DFT results

tetragonal As1 Ga5 Ir8 Zn1 in P4mm, tetragonal, (100)-oriented surface / r²SCAN / surface energy per unit area 1.65 J m-2
tetragonal Mg2 Si1 Te4 in I-4, tetragonal / r2SCAN+rVV10 / mass per unit volume 4.33 g cm⁻³ / signed distance to the hull of all other phases (positive above) 44 meV/atom / cohesive energy 3.22 eV atom⁻¹
monoclinic S4 Se1 Sn1 Ta2 in P2<sub>1</sub>/c, monoclinic / r2SCAN+rVV10 / mass per unit volume 6.61 g cm⁻³ / signed distance to the hull of all other phases (positive above) 8 meV/atom / cohesive energy 5.41 eV atom⁻¹ / density of states at the Fermi energy 0.38 per eV per atom
Li3MgZnAl7Sb4Te8 in P1 / HSE06 / calculated band gap with SOC 1.83 eV
triclinic KNiH<sub>9</sub>C<sub>2</sub>O<sub>10</sub> in P-1, triclinic / r2SCAN+U (remark: the magnetic order is undecided) / maximum local magnetic moment 1.73 Bohr magnetons / volume magnetization μ<sub>0M</sub> 0.11 T / energy gain of the FM state over the most stable alternative spin configuration 0.0 meV per magnetic atom
rhombohedral I6 Mg2 Sn1 in R3m, rhombohedral, (0001)-oriented surface / r2SCAN+rVV10 / surface energy per unit area 0.10 J m-2
tetragonal Ba2 Ni1 O3 Sb1 Sc1 in P4/nmm, tetragonal, (102)-oriented surface, non-spin-polarized / r2SCAN+rVV10 (remark: perhaps lowered by a distortion) / surface energy per unit area 0.88 J m-2
monoclinic Co1 Ge2 Mn1 in P2<sub>1</sub>, monoclinic, (101)-oriented surface / r²SCAN / surface energy per unit area 0.83 J m-2
monoclinic Ir1 Os1 S2 Sb1 Te1 in P2<sub>1</sub>, monoclinic / r2SCAN+rVV10 / mass per unit volume 10.46 g cm⁻³ / signed distance to the hull of all other phases (positive above) 100 meV/atom / cohesive energy 5.02 eV atom⁻¹
monoclinic Al6 Cd2 Te11 in C2, monoclinic / the study of doping limits (r2SCAN+rVV10, against HSE06's band edges) / lowest Fermi level attainable by p-type doping, referenced to the VBM 0.77 eV / n-type doping limit (E<sub>CBM</sub> − E<sub>F</sub>) 0.83 eV / lesser of the p-type doping limit above E<sub>V</sub> and the n-type doping limit below E<sub>C</sub> 0.77 eV
cubic Ga1 In1 Rh2 in Fm-3m, cubic, (221)-oriented surface / r2SCAN+rVV10 / work function Φ 4.66 eV
triclinic Ag4 Al4 Sn1 Te16 Zn7 in P1, triclinic, non-spin-polarized / HSEsol / calculated band-gap energy 1.06 eV
cubic Ir1 Ru6 Sc4 Ti4 W1 in Fm-3m, cubic, (210)-oriented surface / PBEsol / surface energy per unit area 2.48 J m-2
cubic Co1 Sb4 Sc4 in P-43m, cubic, (100)-oriented surface / r²SCAN / work function Φ 3.92 eV
monoclinic O7 Pb1 Ti3 in P2<sub>1</sub>/m, monoclinic, (010)-oriented surface / r²SCAN / surface energy per unit area 0.77 J m-2
orthorhombic Ba2 Ir1 O5 in Pnma, orthorhombic / r2SCAN (on a learned potential's structures, which DFT didn't relax again where its forces were small, with any size correction from that potential's own relaxations) (remark: here with no correction for the supercell's size) / O vacancy migration barrier along the lowest-energy path 0.41 eV